First-principles data

formula, space group, system, method, result
TiV2MoSi2, No. 6, -, r2SCAN, cell length a 4.249 Å; length of lattice vector b 3.280 Å; c 6.330 Å; mass per unit volume 6.026 g/cm^3; average nearest-neighbour interatomic distance 2.504 Å; average distance between Mo and its 14 nearest neighbours 2.822 Å
Sc8CdGa23, No. 123, -, r2SCAN, cell length a 8.186 Å; c 8.156 Å
full-Heusler Co2FeAl, -, "copper at the iron position, 12.5% Cu-doped", PBEsol, cell length a 5.619 Å; average bond length at the dopant site (8 nearest neighbors) 2.474 Å; per-atom volume change ΔV/V0 -0.406 %
Hf4S4Se3Te, No. 156, "chlorine at the sulfur position (site 1 of 4), 1 out of 12", r2SCAN+D3(BJ), cell length a 3.705 Å; c 24.61 Å; average bond length at the dopant site (3 nearest neighbors) 2.711 Å; per-atom volume change ΔV/V0 -0.042 %
ScNi7, No. 187, -, PBEsol, cell length a 5.047 Å; c 4.089 Å
CaAu2Zn2Ga2, R-3m, "Ag substituting for Zn, 1 in 8", r2SCAN, cell length a 4.388 Å; c 24.03 Å; average bond length at the dopant site (11 nearest neighbors) 2.943 Å; per-atom volume change ΔV/V0 -0.803 %
In3Ga4Sb7, No. 119, -, r2SCAN, cell length a 4.464 Å; c 44.27 Å
Fe2Co5Ge, No. 55, "silicon at the germanium position, 1 out of 4", r2SCAN, cell length a 4.853 Å; length of lattice vector b 9.530 Å; c 3.903 Å; average bond length at the dopant site (12 nearest neighbors) 2.530 Å; per-atom volume change ΔV/V0 -0.868 %